With PW91, we obtain for FeSi-type PtAl a volume of 14.8 Å³/atom.